Computed values

With CHGNet 0.3.0 (machine-learned potential), we obtain for VTaSiC₃ in P3m1, #156 (-0.5% uniaxial strain along [1-100]) a volume of 12.0 Å³/atom.
With DFT (r2SCAN), we obtain for AgKMnTe2 in I-4m2 a mean electron mass of 0.91 m_e.
Calculations on C₇H₅Br₂NO₂ in P1̄, #2 (-2% uniaxial strain along [001]) with r2SCAN+D3(BJ) (remark: doubtful) yield a mean electron mass of 5.80 m_e.
Calculations on pyrochlore Ca₂Ru₂O₇ with SCAN yield a density of states within about 0.4 eV of the Fermi level of 0.669 states/eV per atom.
Calculations on intermetallic TiNb₂Ru₄Al in R3̄m, #166 (-1% biaxial strain in the (0001) plane) with hybrid DFT (HSE06) yield a volume of 14.4 Å³/atom.
With DFT (r2SCAN), we obtain for Ni3In4Sn in P4mm (+0.75% uniaxial strain along [110]) a lattice constant a of 3.131 Å, a lattice constant c of 14.84 Å, a density of 8.608 g/cm³, a mean distance to the nearest neighbour of 2.757 Å, a shortest distance from Sn to its first shell of neighbours of 2.719 Å and a longest distance from Sn to its first shell of neighbours of 2.734 Å.
With DFT-LDA, we obtain for ordered MgGeP₁.₅As₀.₅ in Amm2, #38 (P1 order with 50% unlike pairs) (remark: doubtful: it includes the strain energy of another functional's geometry) an energy of formation of -0.17 eV/atom.
Calculations on AuCu₂AsSe₄ in P4̄2m, #111 with DFT (PBEsol) yield a calculated band gap of 0.00 eV.